Relaxed structures from a DFT study of these cases:
- an O vacancy with added NH near the interface of amorphous SiO2 on amorphous InGaZnO4
- an O vacancy near the interface of amorphous SiO2 on amorphous InGaZnO4

They can include metastable forms and reference structures, such as a clean host or a free molecule. Learned potentials proposed many of the starting structures, and made any amorphous part.

A periodic cell (Ga20HIn20NO149Si35Zn20, charge +4, net moment 2 μB), relaxed in r2SCAN:
246
Lattice="11 0 0 0 11 0 0 0 26.3236" pbc="T T T"
Si 9.39 10.104 0.123
O 4.775 10.254 0.073
O 7.699 9.932 0.281
O 6.772 1.872 0.438
Zn 8.904 2.136 0.45
O 9.861 0.567 0.463
Zn 0.437 5.842 0.55
O 1.595 7.47 0.471
O 4.686 3.697 0.623
Ga 6.315 0.119 0.73
O 2.172 2.457 0.756
O 2.132 10.359 0.833
In 5.377 5.769 0.912
O 9.521 6.092 0.938
O 6.481 7.536 1.149
O 10.094 9.067 1.188
In 8.51 7.699 1.591
Ga 1.025 8.756 1.808
Zn 3.01 3.846 1.94
O 9.133 3.286 2.023
O 1.112 4.736 2.138
In 1.934 0.96 2.212
O 6.035 10.807 2.512
O 4.227 5.416 2.68
Zn 4.63 9.383 2.666
Ga 10.767 3.588 2.752
O 2.817 8.46 2.828
O 0.189 7.466 3.011
Zn 7.845 2.429 3.079
O 0.77 10.221 3.179
O 0.51 2.023 3.326
O 6.018 2.831 3.252
O 8.15 8.594 3.446
O 3.507 10.93 3.422
O 3.187 2.572 3.507
O 6.933 5.573 3.666
Ga 5.439 4.486 3.775
Zn 0.932 5.885 3.801
Zn 3.671 6.994 3.801
Zn 7.495 10.356 3.781
In 5.042 1.196 4.048
O 8.558 0.962 4.103
Ga 2.272 9.766 4.175
O 5.135 8.264 4.332
O 10.435 4.51 4.409
Zn 6.835 7.403 4.479
In 9.989 8.239 4.458
In 10.638 0.654 4.621
In 8.422 4.845 4.951
O 2.408 6.184 5.063
Ga 2.557 2.183 5.201
O 6.311 10.951 5.307
O 1.699 0.569 5.484
O 4.768 4.707 5.5
O 8.497 6.897 5.469
O 10.1 9.904 5.585
O 7.29 3.284 5.734
O 2.502 8.958 5.78
O 4.274 1.916 5.966
O 0.015 7.132 6.035
Zn 5.231 9.356 6.009
In 7.874 1.267 6.237
Zn 10.85 3.688 6.245
O 10.022 1.92 6.29
O 1.847 3.511 6.369
Ga 3.117 4.988 6.369
Ga 1.711 7.477 6.571
Ga 5.685 3.636 6.763
Ga 9.525 6.734 7.017
O 6.431 8.126 7.034
O 9.406 4.877 7.106
In 2.135 10.481 7.296
Zn 10.099 9.831 7.476
O 4.317 10.26 7.517
Ga 4.58 1.082 7.698
O 6.208 1.984 7.697
O 2.333 6.093 7.67
O 8.283 10.773 7.696
O 4.016 3.986 7.891
O 6.556 4.974 7.884
Ga 7.569 9.124 8.019
Zn 10.332 1.609 8.245
O 9.206 8.102 8.198
O 1.482 8.584 8.229
O 2.799 1.33 8.35
Zn 5.847 6.76 8.337
O 0.358 10.98 8.336
Ga 2.346 3.132 8.415
Ga 8.149 4.186 8.41
O 8.6 2.435 8.706
O 0.501 3.245 8.851
O 4.452 7.813 9.117
Ga 6.904 1.695 9.496
In 2.542 7.185 9.459
O 5.134 0.793 9.697
Zn 4.917 4.226 9.733
In 4.892 9.693 9.732
O 9.073 5.103 9.8
O 6.99 9.261 9.77
H 9.635 7.913 9.889
Zn 0.897 9.771 9.945
O 3.16 3.199 10.216
Ga 10.55 4.008 10.231
O 6.605 3.417 10.257
O 6.389 6.378 10.416
O 3.705 5.763 10.626
O 2.864 10.14 10.556
In 3.128 1.195 10.701
Ga 8.154 6.415 10.698
O 9.386 7.802 10.844
O 10.383 10.699 10.797
O 7.649 0.941 11.05
O 1.451 8.107 11.061
In 8.435 10.005 11.088
O 0.634 5.091 11.288
O 9.841 2.842 11.52
Zn 2.539 4.454 11.481
Ga 4.987 6.711 11.587
Ga 10.651 1.162 11.914
O 1.418 1.697 12.024
In 7.691 2.8 12.043
O 4.855 8.536 12.033
In 0.353 6.997 12.381
O 3.786 0.603 12.643
N 8.074 6.048 12.617
In 2.833 9.223 12.623
O 5.754 2.656 12.935
O 7.647 9.411 12.948
O 7.698 4.927 12.973
Zn 0.364 4.044 13.058
O 4.6 5.77 13.223
O 9.884 0.111 13.339
O 2.354 4.476 13.425
Si 4.979 1.309 13.493
O 2.269 7.165 13.472
O 10.381 8.473 13.532
Ga 5.804 9.172 13.611
O 10.442 5.644 13.716
O 6.021 0.116 13.811
Zn 8.518 7.909 13.815
O 1.349 10.301 13.753
Si 3.099 5.861 13.929
Zn 7.943 0.225 14.008
O 8.307 2.16 14.026
In 1.996 1.468 14.097
O 10.976 2.524 14.087
Si 10.789 9.951 14.079
O 6.575 7.711 14.546
O 4.08 9.275 14.495
In 5.151 3.929 14.618
O 4.13 2.071 14.674
Si 9.597 2.557 14.961
Si 9.882 5.527 15.243
O 6.529 5.087 15.418
O 8.665 6.624 15.432
O 9.319 4.052 15.501
O 3.483 5.621 15.508
O 10.301 10.015 15.629
Si 6.986 6.581 15.657
O 1.767 1.766 16.063
Si 4.065 9.605 16.113
O 9.757 1.547 16.2
O 0.117 5.82 16.201
O 5.4 10.475 16.34
O 7.895 10.819 16.376
Si 9.513 0.017 16.645
O 2.768 10.421 16.586
O 4.441 3.736 16.879
O 4.254 8.277 16.99
Si 3.549 5.107 17.082
O 6.644 7.117 17.123
Si 6.518 0.173 17.238
Si 2.382 0.882 17.243
O 6.236 1.78 17.252
O 2.071 4.84 17.632
Si 0.585 5.513 17.714
Si 4.932 2.521 17.905
Si 5.261 7.411 17.921
O 3.721 1.474 17.967
O 4.407 6.035 18.07
O 9.903 10.73 18.159
O 1.302 0.737 18.422
O 0.66 6.977 18.371
O 10.55 4.54 18.472
O 6.544 10.592 18.736
Si 10.861 0.646 19.127
O 10.061 2.048 19.246
O 5.351 3.176 19.311
O 5.762 8.119 19.28
O 2.671 8.118 19.643
Si 10.322 3.556 19.75
Si 1.249 7.358 19.817
Si 5.92 9.633 19.897
O 4.397 10.011 20.305
O 3.138 3.9 20.413
O 0.664 3.487 20.625
Si 4.726 3.868 20.641
O 1.472 5.986 20.623
O 0.242 8.345 20.595
O 0.07 10.973 20.561
O 9.115 4.114 20.693
O 5.198 5.411 20.824
Si 3.378 8.897 20.889
Si 1.81 4.488 21.098
O 6.789 9.758 21.237
Si 0.619 9.71 21.398
O 2.218 9.698 21.677
O 4.097 7.741 21.793
O 5.071 3.026 21.968
Si 5.004 6.426 22.075
Si 8.866 3.973 22.289
O 6.489 6.922 22.433
O 7.612 3.015 22.576
O 1.952 4.548 22.698
O 6.121 0.828 22.834
O 10.908 9.74 22.826
Si 6.814 10.37 22.76
O 8.905 8.028 22.873
Si 6.167 2.422 22.988
O 10.244 3.462 22.961
O 8.561 5.401 23.073
O 8.393 10.601 23.093
Si 7.855 6.876 23.248
O 4.361 5.548 23.307
Si 9.466 9.451 23.439
O 6.125 9.387 23.822
Si 2.924 5.018 23.884
O 5.795 2.844 24.524
Si 10.619 3.437 24.537
O 2.309 6.336 24.626
O 0.768 2.339 24.827
O 2.998 3.703 24.859
O 7.561 6.927 24.862
O 2.864 9.069 25.043
O 9.697 9.404 25.03
O 3.01 0.898 25.165
O 9.142 3.152 25.214
O 10.92 4.907 25.193
Si 2.269 2.352 25.449
In 8.715 5.231 25.585
Si 2.75 7.534 25.619
In 6.088 8.425 25.573
Si 3.172 10.437 25.889
Si 5.976 3.183 26.093
O 4.297 7.187 26.072
O 6.891 4.533 26.321

A periodic cell (Ga20HIn20NO149Si35Zn20, charge +2), relaxed in r2SCAN:
246
Lattice="11 0 0 0 11 0 0 0 26.3236" pbc="T T T"
O 6.868 4.56 0.059
Si 9.358 10.11 0.11
O 4.74 10.279 0.105
O 7.659 9.941 0.203
O 6.719 1.891 0.42
O 9.775 0.578 0.496
O 1.572 7.473 0.504
Zn 8.843 2.169 0.568
O 4.634 3.749 0.622
Zn 0.423 5.83 0.596
Ga 6.302 0.139 0.723
O 2.157 2.461 0.762
O 2.106 10.372 0.847
In 5.358 5.807 0.95
O 9.51 6.077 0.988
O 6.505 7.549 1.173
O 10.049 9.061 1.175
In 8.526 7.674 1.706
Ga 1.02 8.752 1.854
Zn 3.004 3.853 1.963
In 1.96 0.967 2.239
O 9.094 3.273 2.152
O 1.107 4.736 2.178
O 6.075 10.793 2.502
O 4.242 5.424 2.709
Zn 4.655 9.364 2.671
Ga 10.758 3.589 2.817
O 2.81 8.449 2.848
O 0.164 7.456 3.039
O 5.997 2.836 3.168
O 0.797 10.217 3.188
O 0.511 2.01 3.331
Zn 7.853 2.438 3.317
O 3.549 10.909 3.413
O 3.188 2.541 3.493
O 8.178 8.565 3.552
Ga 5.48 4.489 3.779
O 6.959 5.593 3.792
Zn 3.688 6.998 3.842
Zn 7.496 10.326 3.802
Zn 0.94 5.89 3.872
In 5.078 1.195 4.038
O 8.615 0.875 4.156
Ga 2.3 9.771 4.204
O 5.153 8.262 4.311
O 10.458 4.518 4.461
In 10.692 0.62 4.643
In 10.027 8.203 4.561
Zn 6.857 7.406 4.691
In 8.435 4.823 5.087
O 2.452 6.176 5.105
Ga 2.612 2.182 5.216
O 6.315 10.943 5.299
O 1.788 0.545 5.469
O 4.767 4.65 5.486
O 7.299 3.137 5.551
O 8.598 6.867 5.551
O 10.347 9.851 5.662
O 2.559 8.932 5.796
O 4.334 1.927 5.971
Zn 5.191 9.37 5.982
O 0.102 7.065 6.097
In 7.95 1.226 6.294
O 10.109 1.901 6.273
Zn 10.917 3.681 6.29
O 1.901 3.491 6.364
Ga 3.15 4.963 6.406
Ga 5.712 3.543 6.699
Ga 1.782 7.468 6.654
O 6.482 8.072 6.833
Ga 9.628 6.637 7.094
O 9.452 4.791 7.161
In 2.19 10.468 7.303
O 4.348 10.262 7.503
O 6.687 4.919 7.615
Zn 10.182 9.79 7.561
O 8.347 10.653 7.621
Ga 4.626 1.058 7.735
O 6.257 1.92 7.676
O 2.341 6.03 7.731
O 4.08 3.972 7.913
Ga 7.6 9.017 7.904
Zn 10.438 1.613 8.225
Zn 5.897 6.701 8.186
O 9.254 8.055 8.195
O 1.574 8.566 8.286
O 0.451 10.986 8.348
O 2.873 1.315 8.392
Ga 2.439 3.112 8.497
Ga 8.098 4.087 8.522
O 8.631 2.298 8.57
O 0.586 3.245 8.832
O 4.44 7.837 8.802
Ga 6.975 1.583 9.489
In 2.7 7.092 9.524
O 6.979 9.232 9.624
O 5.211 0.725 9.726
Zn 4.999 4.284 9.743
O 9.133 5.005 9.836
In 4.904 9.584 9.762
H 9.656 7.737 9.86
O 6.761 3.44 9.996
O 6.453 6.373 10.04
Zn 1.018 9.695 9.966
Ga 10.67 4 10.241
O 3.238 3.197 10.274
O 3.953 5.765 10.726
O 2.997 10.123 10.729
O 10.383 10.506 10.669
In 3.256 1.198 10.836
Ga 8.121 6.258 10.763
O 9.422 7.647 10.818
In 8.449 9.839 10.941
O 7.818 0.902 11.036
O 1.535 8.027 11.059
O 0.742 5.062 11.311
O 9.875 2.77 11.387
Zn 2.715 4.5 11.565
Ga 10.573 1.048 11.678
Ga 5.434 6.565 11.764
O 1.332 1.524 11.854
In 7.764 2.943 11.905
O 4.926 8.412 12.035
In 0.307 6.963 12.342
O 5.735 2.602 12.445
N 7.358 6.18 12.491
In 2.846 8.984 12.68
O 7.62 9.342 12.774
O 3.664 1.018 12.945
O 7.485 4.793 12.999
Zn 0.433 4.087 13.142
O 9.887 0.09 13.199
O 4.613 5.687 13.337
O 10.242 8.4 13.432
Zn 7.913 0.271 13.487
Si 5.125 1.51 13.506
O 2.367 4.397 13.472
O 2.247 7.035 13.463
Zn 8.32 7.645 13.539
O 5.998 0.124 13.564
Ga 5.817 9.216 13.576
O 10.306 5.617 13.653
O 1.267 10.15 13.701
In 1.79 1.31 13.94
O 8.251 2.169 13.904
Si 3.113 5.765 14.026
Si 10.675 9.862 13.981
O 10.93 2.533 14.062
In 5.855 4.14 14.298
O 4.069 9.299 14.471
O 6.613 7.987 14.738
O 5.055 2.354 14.863
Si 9.515 2.54 14.882
Si 9.781 5.507 15.206
O 9.191 4.026 15.442
O 8.649 6.663 15.452
O 10.165 9.987 15.517
O 3.324 5.76 15.616
O 6.328 5.417 15.738
O 2.163 1.897 15.799
Si 7.012 6.834 15.819
O 9.686 1.507 16.1
Si 4.071 9.693 16.082
O 0.06 5.701 16.154
O 5.342 10.665 16.255
O 2.728 10.463 16.537
O 7.836 10.774 16.556
Si 9.437 10.982 16.586
O 4.389 3.801 17.036
O 4.313 8.431 17.04
Si 2.476 0.998 17.087
Si 3.551 5.169 17.119
Si 6.448 0.23 17.278
O 6.74 7.39 17.305
O 6.296 1.839 17.404
O 2.059 4.922 17.716
Si 0.548 5.504 17.683
Si 4.939 2.578 17.935
O 3.768 1.463 17.956
Si 5.265 7.516 17.985
O 1.243 1.054 18.119
O 4.412 6.148 18.079
O 10.006 10.73 18.06
O 0.531 6.989 18.325
O 10.529 4.529 18.478
O 6.311 10.59 18.759
Si 10.928 0.719 18.967
O 10.029 2.04 19.25
O 5.309 3.142 19.41
O 5.623 8.141 19.435
O 2.543 8.107 19.67
Si 10.299 3.547 19.751
Si 1.095 7.377 19.779
Si 5.76 9.679 19.97
O 0.34 0.016 20.347
O 3.095 4.053 20.432
O 4.238 10.013 20.431
O 0.087 8.394 20.528
O 1.264 6.02 20.634
O 0.632 3.484 20.653
Si 4.675 3.896 20.677
O 9.086 4.093 20.702
O 5.245 5.403 20.883
Si 3.258 8.833 20.944
Si 1.73 4.554 21.104
Si 0.544 9.747 21.311
O 6.663 9.857 21.29
O 3.997 7.673 21.82
O 2.083 9.553 21.79
O 4.94 3.053 22.031
Si 4.977 6.422 22.111
Si 8.804 3.979 22.291
O 6.435 6.982 22.494
O 7.517 3.054 22.569
O 10.687 9.96 22.639
O 1.891 4.626 22.706
Si 6.656 10.411 22.828
O 5.992 0.88 22.928
O 8.855 8.081 22.889
Si 6.071 2.477 23.021
O 10.153 3.447 23.009
O 8.524 5.432 23.04
O 8.218 10.63 23.222
O 4.338 5.54 23.346
Si 7.83 6.901 23.257
Si 9.375 9.534 23.427
Si 2.888 5.025 23.897
O 5.943 9.406 23.854
O 5.749 2.942 24.549
Si 10.556 3.436 24.58
O 2.299 6.332 24.68
O 2.944 3.688 24.839
O 0.712 2.341 24.855
O 7.564 6.942 24.877
O 9.752 9.484 24.994
O 2.83 9.072 25.069
O 2.963 0.896 25.163
O 10.88 4.915 25.213
O 9.099 3.164 25.299
Si 2.223 2.349 25.458
In 8.687 5.253 25.632
In 6.096 8.445 25.604
Si 2.733 7.544 25.658
Si 3.145 10.444 25.907
Si 5.937 3.223 26.124
O 4.283 7.222 26.118

A periodic cell (Ga20HIn20NO149Si35Zn20, charge +4), relaxed in r2SCAN:
246
Lattice="11 0 0 0 11 0 0 0 26.3236" pbc="T T T"
O 6.892 4.534 0.006
Si 9.394 10.104 0.116
O 4.775 10.259 0.07
O 7.703 9.93 0.28
O 9.864 0.568 0.447
O 6.771 1.872 0.433
Zn 8.906 2.135 0.43
Zn 0.436 5.846 0.538
O 1.597 7.473 0.466
O 4.684 3.697 0.62
Ga 6.319 0.118 0.727
O 2.17 2.454 0.744
O 2.134 10.358 0.825
In 5.378 5.771 0.914
O 9.52 6.1 0.927
O 6.473 7.544 1.151
O 10.1 9.071 1.185
In 8.508 7.708 1.577
Ga 1.034 8.758 1.801
Zn 3.017 3.841 1.931
O 9.145 3.284 2.004
O 1.123 4.734 2.119
In 1.947 0.958 2.205
O 6.049 10.804 2.51
Ga 10.781 3.583 2.732
O 4.238 5.411 2.684
Zn 4.647 9.376 2.666
O 2.835 8.457 2.823
O 0.207 7.462 3.002
Zn 7.862 2.424 3.062
O 0.783 10.216 3.172
O 0.518 2.018 3.313
O 6.039 2.824 3.27
O 8.161 8.591 3.438
O 3.52 10.928 3.412
O 3.198 2.57 3.501
O 6.945 5.566 3.66
Ga 5.45 4.48 3.777
Zn 0.953 5.879 3.785
Zn 3.685 6.993 3.802
Zn 7.509 10.352 3.782
O 8.566 0.963 4.1
In 5.057 1.185 4.05
Ga 2.287 9.764 4.169
O 5.151 8.259 4.338
O 10.453 4.506 4.388
In 10.004 8.232 4.446
Zn 6.85 7.398 4.47
In 10.648 0.649 4.611
In 8.442 4.845 4.934
O 2.422 6.174 5.056
Ga 2.573 2.172 5.195
O 6.326 10.94 5.309
O 1.708 0.561 5.476
O 4.788 4.694 5.505
O 8.511 6.899 5.462
O 10.112 9.899 5.57
O 7.32 3.298 5.77
O 2.524 8.954 5.772
O 4.28 1.89 5.963
O 0.034 7.137 6.032
Zn 5.255 9.343 6.022
In 7.885 1.265 6.237
Zn 10.874 3.678 6.216
O 10.04 1.915 6.282
O 1.867 3.504 6.363
Ga 3.136 4.98 6.364
Ga 1.732 7.473 6.564
Ga 5.705 3.643 6.783
Ga 9.541 6.737 7.009
O 9.439 4.875 7.064
O 6.439 8.114 7.067
In 2.152 10.475 7.291
Zn 10.111 9.821 7.462
O 4.335 10.242 7.535
Ga 4.592 1.07 7.701
O 6.215 1.978 7.699
O 2.376 6.098 7.662
O 8.303 10.764 7.68
O 4.033 3.972 7.894
O 6.584 4.978 7.906
Ga 7.587 9.122 8.031
Zn 10.343 1.591 8.234
O 9.226 8.099 8.198
O 1.523 8.576 8.225
O 2.811 1.318 8.344
Ga 8.193 4.169 8.347
O 0.371 10.963 8.33
Ga 2.359 3.117 8.406
Zn 5.901 6.756 8.399
O 8.606 2.418 8.689
O 0.517 3.22 8.842
O 4.511 7.787 9.224
Ga 6.913 1.698 9.504
In 2.572 7.179 9.457
O 5.138 0.801 9.706
O 9.129 5.069 9.733
Zn 4.91 4.199 9.752
O 7.005 9.286 9.775
In 4.907 9.704 9.756
H 9.649 7.888 9.908
Zn 0.907 9.764 9.941
O 3.144 3.192 10.217
Ga 10.578 3.98 10.225
O 6.594 3.408 10.272
O 6.467 6.391 10.517
O 3.726 5.738 10.625
O 2.868 10.144 10.56
In 3.124 1.194 10.71
Ga 8.246 6.299 10.745
O 10.389 10.687 10.797
O 9.413 7.766 10.864
O 7.665 0.945 11.057
O 1.474 8.103 11.051
In 8.44 9.996 11.109
O 0.631 5.091 11.293
O 9.847 2.844 11.524
Zn 2.54 4.454 11.489
Ga 4.987 6.73 11.577
Ga 10.645 1.155 11.911
O 1.41 1.694 12.034
O 4.85 8.549 12.049
In 7.677 2.809 12.051
In 0.352 7.018 12.369
In 2.831 9.233 12.632
O 3.783 0.608 12.651
N 8.185 5.984 12.669
O 5.744 2.668 12.963
O 7.641 9.407 12.967
Zn 0.348 4.058 13.058
O 7.721 4.927 13.072
O 4.588 5.774 13.22
O 9.876 0.112 13.337
O 2.331 4.488 13.43
Si 4.969 1.315 13.509
O 2.254 7.17 13.478
O 10.361 8.468 13.536
Ga 5.797 9.175 13.63
O 10.35 5.663 13.679
O 6.013 0.122 13.823
Zn 8.48 7.83 13.751
O 1.333 10.298 13.758
Si 3.092 5.867 13.93
Zn 7.937 0.22 14.012
O 8.302 2.159 14.028
In 1.979 1.469 14.11
O 10.971 2.547 14.101
Si 10.771 9.944 14.081
O 6.539 7.695 14.544
O 4.065 9.281 14.506
In 5.14 3.931 14.65
O 4.112 2.072 14.687
Si 9.587 2.56 14.966
Si 9.841 5.539 15.246
O 9.289 4.058 15.492
O 6.46 5.11 15.512
O 3.469 5.623 15.509
O 8.636 6.626 15.476
O 10.288 10.022 15.632
Si 6.958 6.6 15.685
O 1.751 1.778 16.075
Si 4.043 9.611 16.122
O 9.746 1.553 16.205
O 0.116 5.808 16.16
O 5.383 10.475 16.35
O 7.879 10.827 16.381
Si 9.498 0.021 16.648
O 2.746 10.43 16.587
O 4.41 3.731 16.893
O 4.218 8.287 17.009
Si 3.539 5.115 17.085
O 6.631 7.181 17.139
Si 6.502 0.176 17.243
Si 2.365 0.888 17.252
O 6.216 1.782 17.255
O 2.057 4.856 17.631
Si 0.57 5.524 17.689
Si 4.913 2.52 17.914
Si 5.239 7.429 17.933
O 3.706 1.47 17.98
O 4.405 6.039 18.069
O 9.886 10.738 18.163
O 0.64 6.991 18.342
O 1.286 0.742 18.431
O 10.531 4.554 18.447
O 6.528 10.597 18.742
Si 10.841 0.658 19.128
O 10.044 2.064 19.236
O 5.339 3.175 19.318
O 5.73 8.127 19.302
O 2.653 8.129 19.628
Si 10.309 3.574 19.731
Si 1.227 7.374 19.79
Si 5.9 9.643 19.906
O 4.378 10.025 20.314
O 3.129 3.926 20.409
O 0.653 3.505 20.601
Si 4.716 3.877 20.642
O 1.445 6.004 20.605
O 0.218 8.364 20.562
O 0.045 10.993 20.567
O 9.105 4.132 20.68
O 5.2 5.417 20.821
Si 3.358 8.902 20.88
Si 1.794 4.509 21.084
O 6.774 9.77 21.243
Si 0.597 9.718 21.385
O 2.195 9.699 21.667
O 4.074 7.742 21.782
O 5.053 3.034 21.971
Si 4.989 6.434 22.067
Si 8.855 3.982 22.275
O 6.47 6.936 22.437
O 7.601 3.021 22.556
O 1.931 4.566 22.685
O 6.112 0.838 22.838
O 10.891 9.735 22.816
Si 6.802 10.379 22.765
O 10.234 3.47 22.945
O 8.887 8.031 22.868
Si 6.158 2.432 22.983
O 8.544 5.405 23.064
O 8.381 10.605 23.102
Si 7.839 6.879 23.245
O 4.346 5.552 23.296
Si 9.453 9.45 23.437
O 6.109 9.398 23.826
Si 2.911 5.02 23.872
O 5.799 2.859 24.521
Si 10.612 3.44 24.521
O 2.301 6.336 24.624
O 0.76 2.341 24.814
O 2.989 3.701 24.841
O 7.55 6.927 24.86
O 2.87 9.067 25.036
O 9.695 9.396 25.026
O 3.004 0.896 25.153
O 9.134 3.155 25.197
O 10.913 4.908 25.183
Si 2.261 2.351 25.436
In 8.711 5.233 25.579
Si 2.751 7.534 25.613
In 6.08 8.426 25.57
Si 3.173 10.437 25.881
Si 5.976 3.186 26.092
O 4.296 7.182 26.066

A periodic cell (Ga20HIn20NO149Si35Zn20, charge +5, net moment 1 μB), relaxed in r2SCAN:
246
Lattice="11 0 0 0 11 0 0 0 26.3236" pbc="T T T"
O 6.888 4.518 0.018
Si 9.441 10.096 0.116
O 4.748 10.234 0.18
Zn 8.858 2.077 0.349
O 7.787 10.073 0.288
O 6.796 1.874 0.443
O 10.043 0.564 0.514
Zn 0.518 5.771 0.452
O 1.691 7.387 0.492
Ga 6.309 0.121 0.745
O 2.029 2.38 0.669
O 4.686 3.642 0.697
O 2.018 10.261 0.734
O 9.605 6.016 0.903
In 5.476 5.77 1.055
O 6.638 7.526 1.124
O 10.162 9.052 1.135
In 0.924 0.812 1.581
In 8.66 7.634 1.618
Ga 1.12 8.664 1.812
O 9.196 3.233 1.884
Zn 2.964 3.671 1.905
O 1.158 4.732 2.096
O 6.119 10.872 2.538
Ga 10.768 3.653 2.699
O 4.195 5.537 2.678
Zn 4.604 9.548 2.685
O 2.794 8.605 2.839
Zn 7.906 2.477 2.99
O 0.158 7.453 2.967
O 0.659 10.259 3.136
O 0.551 2.064 3.212
O 8.216 8.638 3.4
O 3.586 0.091 3.456
O 6.187 2.896 3.527
O 6.799 5.555 3.635
O 3.503 3.076 3.718
Zn 0.987 5.904 3.745
Ga 5.179 4.43 3.831
Zn 3.669 7.117 3.778
Zn 7.587 10.407 3.783
O 8.605 1.06 4.101
In 5.141 1.231 4.093
Ga 2.254 10.049 4.114
O 10.384 4.534 4.334
O 5.16 8.354 4.287
Zn 6.837 7.427 4.354
In 10.053 8.355 4.434
In 10.677 0.776 4.649
In 8.348 4.887 4.86
O 2.415 6.254 5.036
Ga 2.669 2.287 5.164
O 6.414 10.993 5.332
O 1.74 0.702 5.429
O 8.498 6.924 5.398
O 4.825 4.853 5.63
O 10.045 10.022 5.579
O 2.397 9.093 5.685
O 4.348 1.98 6.029
O 0.033 7.258 6
Zn 5.277 9.421 5.957
O 7.442 3.463 6.125
Zn 10.894 3.768 6.178
In 7.912 1.306 6.267
O 10.049 1.999 6.296
O 1.87 3.563 6.35
Ga 3.106 5.048 6.368
Ga 1.741 7.572 6.522
Ga 5.615 3.646 6.856
Ga 9.54 6.805 6.941
O 9.524 4.963 7.042
O 6.467 8.188 6.977
In 2.152 10.54 7.257
Zn 10.083 9.879 7.474
O 4.328 10.243 7.483
O 2.367 6.192 7.63
Ga 4.615 1.05 7.742
O 6.221 1.983 7.741
O 8.264 10.81 7.768
O 3.985 4.032 7.954
Ga 7.587 9.132 8.04
Ga 8.188 4.152 8.101
O 6.49 4.983 8.086
Zn 5.791 6.763 8.08
Zn 10.378 1.649 8.234
O 9.226 8.121 8.185
O 1.577 8.639 8.225
O 0.374 0.007 8.307
O 2.829 1.335 8.363
Ga 2.373 3.137 8.457
O 8.645 2.474 8.723
O 0.53 3.242 8.867
O 4.574 7.733 9.165
In 2.604 7.204 9.447
Ga 6.955 1.68 9.487
O 5.169 0.719 9.699
O 9.033 5.066 9.668
Zn 4.965 4.256 9.797
O 7.038 9.12 9.811
In 4.932 9.641 9.766
Zn 0.947 9.763 9.902
H 9.747 7.853 9.977
Ga 10.477 3.986 10.181
O 3.174 3.186 10.266
O 6.536 3.289 10.379
Ga 8.172 6.368 10.558
O 2.889 10.121 10.552
In 3.165 1.178 10.716
O 3.688 5.771 10.678
O 10.414 10.622 10.794
O 6.469 6.213 10.914
O 9.424 7.697 10.898
O 7.697 0.854 11.011
O 1.475 8.091 11.053
In 8.466 9.931 11.113
O 0.56 5.078 11.271
O 9.831 2.823 11.531
Zn 2.485 4.452 11.485
Ga 4.923 6.695 11.722
Ga 10.659 1.122 11.866
O 1.413 1.669 12.044
In 7.649 2.654 12.057
O 4.837 8.538 12.068
In 0.343 6.997 12.36
O 3.82 0.547 12.631
In 2.825 9.246 12.637
N 8.172 5.807 12.688
O 5.749 2.626 13.041
Zn 0.254 4.023 12.985
O 7.657 9.434 13.001
O 7.707 4.823 13.078
O 9.903 0.126 13.33
O 4.511 5.728 13.311
O 2.236 4.478 13.437
Si 4.946 1.276 13.539
O 2.207 7.16 13.514
O 10.398 8.486 13.543
Ga 5.787 9.174 13.64
O 10.27 5.661 13.66
O 1.363 10.316 13.79
O 6.005 0.103 13.888
O 8.303 2.135 14.043
Si 2.998 5.834 13.981
Zn 8.56 8.075 14.037
Zn 7.937 0.211 14.063
In 1.933 1.506 14.136
O 10.964 2.578 14.142
Si 10.802 9.972 14.082
O 6.589 7.689 14.529
O 4.068 9.248 14.522
O 4.036 2.038 14.679
In 5.064 3.903 14.678
Si 9.577 2.557 14.988
Si 9.838 5.521 15.248
O 6.501 5.071 15.382
O 9.245 4.058 15.497
O 8.637 6.627 15.484
O 3.398 5.574 15.554
O 10.253 10.011 15.617
Si 6.944 6.558 15.664
O 1.714 1.75 16.113
O 0.13 5.775 16.137
Si 4.035 9.573 16.14
O 9.731 1.545 16.223
O 5.385 10.415 16.396
O 7.877 10.802 16.391
O 2.745 10.405 16.597
Si 9.494 0.012 16.663
O 4.42 3.713 16.905
O 4.194 8.234 17.008
Si 3.504 5.073 17.126
O 6.583 7.09 17.121
Si 6.502 0.145 17.267
Si 2.36 0.857 17.268
O 6.211 1.75 17.261
O 2.028 4.79 17.67
Si 0.556 5.49 17.683
Si 4.915 2.491 17.93
Si 5.211 7.386 17.941
O 3.703 1.45 17.983
O 4.368 6.004 18.106
O 9.898 10.711 18.167
O 0.639 6.958 18.327
O 10.487 4.539 18.417
O 1.303 0.691 18.463
O 6.559 10.579 18.771
Si 10.848 0.637 19.136
O 10.054 2.044 19.212
O 5.335 3.144 19.334
O 5.747 8.102 19.283
O 2.657 8.091 19.612
Si 10.298 3.556 19.705
Si 1.217 7.361 19.776
Si 5.905 9.614 19.911
O 4.374 9.993 20.28
O 3.138 3.972 20.408
O 0.213 8.378 20.517
O 0.653 3.514 20.565
O 9.077 4.096 20.638
O 1.41 6.013 20.632
O 0.037 10.998 20.587
Si 4.721 3.866 20.653
O 5.268 5.386 20.83
Si 3.364 8.868 20.859
Si 1.784 4.515 21.08
O 6.738 9.725 21.276
Si 0.609 9.709 21.367
O 2.206 9.67 21.648
O 4.095 7.713 21.759
O 5.015 3.009 21.988
Si 5.018 6.413 22.062
Si 8.835 3.959 22.232
O 6.479 6.941 22.478
O 7.565 3.034 22.553
O 1.926 4.54 22.687
O 6.109 0.828 22.85
O 10.92 9.714 22.804
Si 6.807 10.373 22.78
O 10.217 3.42 22.878
O 8.905 8.035 22.873
Si 6.134 2.423 22.993
O 8.578 5.393 23.015
O 8.397 10.613 23.054
Si 7.879 6.859 23.233
O 4.358 5.516 23.273
Si 9.47 9.466 23.404
Si 2.938 4.968 23.858
O 6.156 9.427 23.904
Si 10.62 3.38 24.442
O 5.786 2.841 24.542
O 0.768 2.264 24.701
O 2.358 6.26 24.67
O 3.02 3.629 24.811
O 7.627 6.885 24.854
O 2.965 8.988 25.05
O 9.729 9.488 24.996
O 3.007 0.829 25.146
O 9.146 3.082 25.134
O 10.928 4.831 25.129
Si 2.258 2.292 25.365
In 8.73 5.171 25.573
Si 2.848 7.459 25.64
In 6.142 8.347 25.574
Si 3.18 10.378 25.891
Si 5.955 3.181 26.113
O 4.394 7.115 26.093
